When RbTl2BrF2 (P2_1/m) is calculated with r2SCAN+rVV10, the E_form is -1.90 eV atom⁻¹.
When POF (Pna2_1) is calculated with r2SCAN+rVV10, the E_form is -2.02 eV atom⁻¹.
We ran r2SCAN+rVV10 on K2Cd3SnP4 (Cm) and found that its E_form is -0.37 eV atom⁻¹.
When tetrataenite (FeNi) is calculated with r2SCAN, the E_form is -0.10 eV atom⁻¹.
When KAgCu2Te2 (C2/m) is calculated with r2SCAN+rVV10, the E_form is -0.40 eV atom⁻¹.
We ran r2SCAN+rVV10 on CsK2Cd2Cl7 (I4/mmm) and found that its E_form is -1.89 eV atom⁻¹.
We ran r2SCAN on LaGdZn2As2O2 (P4mm) and found that its E_form is -2.04 eV atom⁻¹.
When AgGe2Te3 (Immm) is calculated with r2SCAN+rVV10, the E_form is -0.04 eV atom⁻¹.
We ran r2SCAN on NaRaBS3 (C2/m) and found that its E_form is -1.46 eV atom⁻¹.
When TlYPuCl6 (P-31c) is calculated with r2SCAN+U, the E_form is -2.19 eV atom⁻¹.
We ran r2SCAN on RbCu(SeO4)2 (C2/m) and found that its E_form is -0.85 eV atom⁻¹.
When TaMnFeCo (F-43m) is calculated with r2SCAN, the E_form is -0.12 eV atom⁻¹.
We ran r2SCAN on ZrVAs (I4/mmm) and found that its E_form is -0.98 eV atom⁻¹.
When Bi5Cu2O12 (C2/m) is calculated with r2SCAN, the E_form is -0.96 eV atom⁻¹.
We ran r2SCAN+rVV10 on Th2H2SeS2 (R-3m) and found that its E_form is -1.66 eV atom⁻¹.
When KAlO2 (Pbca) is calculated with r2SCAN, the E_form is -2.81 eV atom⁻¹. In the lab, it shows a formation enthalpy of -1141 kJ/mol (298 K).
We ran r2SCAN on Fe5Co3 (Imm2) and found that its E_form is -0.15 eV atom⁻¹.
We ran r2SCAN+U on TiTaO4 (P21/c) and found that its E_form is -3.23 eV atom⁻¹.
We ran r2SCAN on Ti2Co7 (Fmmm) and found that its E_form is -0.15 eV atom⁻¹.
We ran r2SCAN on LiMgBeH5 (C2/c) and found that its E_form is -0.26 eV atom⁻¹.
We ran r2SCAN on Mg17CoAl11 (Cm) and found that its E_form is -0.02 eV atom⁻¹.
When Y3PdPtAgIn3 (P-6) is calculated with r2SCAN, the E_form is -0.86 eV atom⁻¹.
We ran r2SCAN on Zn2In (P63/mmc) and found that its E_form is 0.07 eV atom⁻¹.
We ran r2SCAN+U on Ni2FeTi3(PO4)6 (R3) and found that its E_form is -2.53 eV atom⁻¹.